First-principles data

| Formula | System | Functional | Remark | Energy of the conduction valley at Γ relative to the band edge (undoped host) [eV] | Change on doping in the energy of the conduction valley at Γ relative to the band edge [eV] | Energy of the conduction valley at 0.94 of the way from Γ to M relative to the band edge (undoped host) [eV] | Change on doping in the energy of the conduction valley at 0.94 of the way from Γ to M relative to the band edge [eV] |
|---|---|---|---|---|---|---|---|
| GaAlAs2 (P-4m2) containing 1.4×10²¹ Mg atoms/cm³ in place of 12.5% of the Al atoms | non-SOC calculation, ordered alloy host at its undoped r2SCAN lattice constants, periodic neutral impurity array | r2SCAN | not checked against measurements | 0.074 | -0.015 | 0.303 | 0.022 |